Simulation summary

ZrNbIr₆ [P4/mmm, no. 123] by r²SCAN → G 195 GPa, Young's modulus 485 GPa, transverse contraction ratio 0.24, ρ_calc 18.3 g cm⁻³, bulk modulus B 313 GPa, universal elastic anisotropy index 0.34
Cu₂HgIn₂S₅ [Cm, no. 8] by r²SCAN → G 23.7 GPa, Young's modulus 63.9 GPa, transverse contraction ratio 0.35, ρ_calc 5.39 g cm⁻³, bulk modulus B 69.1 GPa, universal elastic anisotropy index 1.1